Computed values

[DFT-r2SCAN] Hf5N4 (I4/m): density of states at the Fermi level with spin-orbit coupling = 0.45 per eV per atom, SOC-corrected cohesive energy = 7.17 eV atom⁻¹
[DFT-r2SCAN] V6RhSi (Pm-3): optical dielectric constant (real part, 633 nm) = -13, ε_2 at 633 nm = 35